crystal; space group; system; functional; remark; result
Ba₂NbO₄; I4/mmm, tetragonal; -; r²SCAN+rVV10; -; net magnetization 0.0 μB/atom
SrNi2BiSb; P21/m; -; r²SCAN; -; volume per atom 22 A^3/atom
Zn₅TeSe₄; I4̄, tetragonal; (1 2 0) slab; r²SCAN+rVV10; -; E_surf 0.5 J m-2
Zn2TeSe; P-4m2; ion: Cu, by: interstitial, directions: 1; r²SCAN+rVV10 (on a learned potential's structures, which DFT didn't relax again where its forces were small, with any size correction from that potential's own relaxations); -; diffusion barrier of interstitial copper along the most favourable path 0.17 eV
KMoO(PO₄)Cl; P4/nmm, tetragonal; -; r²SCAN+U; -; "D_calc 3.05 g/cm^3; energy relative to competing phases -5 meV atom⁻¹"
Hf₂TcGa₂; P4/mbm, tetragonal; -; r²SCAN; -; "D_calc 11.55 g/cm^3; energy relative to competing phases -4 meV atom⁻¹; cohesive energy of the solid 5.51 eV/atom; DOS(E_F) 0.30 per eV per atom"
PtAg₄₀Au₁₅; P1, triclinic; -; r²SCAN; -; "D_calc 12.77 g/cm^3; energy relative to competing phases 13 meV atom⁻¹; cohesive energy of the solid 3.12 eV/atom; DOS(E_F) 0.26 per eV per atom"
Zr₂GaN; P6₃/mmc, hexagonal; (101̄0) slab; r²SCAN; on (10−10), C nearest to Ga, O to Ga and Zr; E_ads(dissociated CO₂, adjacent fragments, r2SCAN) -1.72 eV
Cd₃SbO₄(BO₃); Pna2₁, orthorhombic; -; r²SCAN; -; volume per atom 14 A^3/atom
RhInSb; Cmce; (111) surface; r²SCAN; on (111), O next to In and Rh, H to Rh; E_ads(dissociated H₂O, adjacent fragments, r2SCAN) -0.48 eV
AuBe15Ge16P32; P-4; -; r²SCAN; -; "modulus of rigidity (G) 56 GPa; E-modulus 140 GPa"
Li₄Ni₂Fe₅O₁₂; P2₁, monoclinic; -; r²SCANh; -; calculated bandgap 2.2 eV
Cs₃W₂N₅; I4₁, tetragonal; -; r²SCAN; -; net magnetization 0.0 μB/atom
AgAlSiSe₄; I4̄, tetragonal; (1 1 2) slab; r²SCAN+rVV10; -; E_surf 0.5 J m-2
BaHI; P4/nmm, tetragonal; gap: HSE06, wavelength: 589, thickness: 500; r²SCAN; -; calculated E_P at the smallest direct gap 0.00 eV
Mn₂Pt₅Ga; Pbam, orthorhombic; -; r²SCAN; -; net magnetization 0.0 μB/atom
Cu2ZnGeTe2S2; C2; -; HSE06+D3; -; "calculated minimum vertical gap between the valence and conduction bands 1.26 eV; calculated band gap in the presence of spin-orbit coupling 1.17 eV; D_calc 5.58 g/cm^3; energy relative to competing phases 40 meV atom⁻¹"
LiCaSb; P4/nmm, tetragonal; -; r²SCAN+rVV10; -; formation enthalpy -1.1 eV/atom
AgCuZnGeSe₄; I4̄, tetragonal; -; HSE; -; "calculated minimum vertical gap between the valence and conduction bands 1.09 eV; calculated band gap in the presence of spin-orbit coupling 1.01 eV"
Tl4V2O7; P-3m1; O vacancy; r²SCAN, against HSE06's band edges; -; "oxygen vacancy donor level below the conduction band minimum 1.06 eV; deepest defect energy level (above the VBM or below the CBM, whichever is closer) 1.06 eV; acceptor level position above E_v 2.63 eV"
calcite-type FeBO₃; -; (101̄4) slab; r²SCAN+U+rVV10; -; E_surf 1.1 J m-2
Hf₆CO; P3̄1c, trigonal; (0001) slab; r²SCAN+rVV10; -; work function 4.3 eV
CrGeO₄; I4₁md, tetragonal; -; r²SCAN+U; -; formation enthalpy -2.0 eV/atom
SrPd₆As₄; P6̄m2, hexagonal; -; r²SCAN; -; formation enthalpy -0.6 eV/atom